Computed values

crystal & symmetry & system & theory & remark & formation energy [eV/atom] & experiment \\
\hline
cesium barium antimonide CsBaSb & P4/nmm, tetragonal & - & mBEEF & doubtful: it includes the strain energy of another functional's geometry & -0.9 & - \\
AsBa$_{2}$Cu$_{2}$Sb & Pmma, orthorhombic & - & GGA-PBEsol & - & -0.7 & - \\
lanthanum praseodymium iron germanide LaPrFe$_{2}$Ge$_{6}$ & Pmn2$_{1}$, orthorhombic & m/n superlattice, m = 2, n = 2 & GGA-PBEsol & - & -0.6 & - \\
Au$_{4}$AgIn intermetallic & Cmmm, orthorhombic & - & HSE & - & -0.1 & - \\
CdGe$_{2}$MgP$_{4}$ & R3m, rhombohedral & m/n superlattice, m = 2, n = 2 & PET-MAD-S 1.6 (machine-learned potential) & - & -0.1 & - \\
HfZrSe2Te2 & P3m1 & 1 + 1 superlattice & BEEF-vdW & - & -1.1 & - \\
Co$_{8}$FeAg intermetallic & P2/m, monoclinic & m/n superlattice, m = 1, n = 1 & HSE & doubtful: it includes the strain energy of another functional's geometry & 0.0 & - \\
Cd$_{2}$Pb$_{4}$S$_{3}$Se$_{3}$ & Pmmn, orthorhombic & m/n superlattice, m = 2, n = 2 & HSE & - & -0.6 & - \\
Mg2TiGeO6 & Amm2 & 2 + 2 superlattice & SevenNet-0 (machine-learned potential) & - & -2.5 & - \\
iridium ruthenium oxide IrRuO$_{4}$ & P2$_{1}$, monoclinic & m/n superlattice, m = 2, n = 2 & SevenNet-l3i5 (machine-learned potential) & - & -0.8 & - \\
palladium silicide Pd$_{2}$Si & Fm-3m, cubic & - & GGA-PBEsol & - & -0.7 & Pd2Si (P-62m): formation enthalpy -240 kJ/mol, or -0.828 eV/atom (298 K) \\
cobalt copper fluoride CoCuF$_{4}$ & P-42$_{1}$m, tetragonal & m/n superlattice, m = 2, n = 2 & vdW-DF-cx & doubtful: it includes the strain energy of another functional's geometry & -1.7 & - \\
NbSiC2 & Pmc21 & - & RPA@r²SCAN & - & 0.1 & - \\
Al$_{2}$Co$_{2}$Pt$_{2}$TaTi & Pmm2, orthorhombic & m/n superlattice, m = 1, n = 1 & GGA-PBEsol & - & -0.6 & - \\
MoCr5Al2 & P-4m2 & - & LAK & doubtful: it includes the strain energy of another functional's geometry & 0.3 & - \\
SrS3 & Aea2 & - & PET-MAD-S 1.6 (machine-learned potential) & - & -1.2 & - \\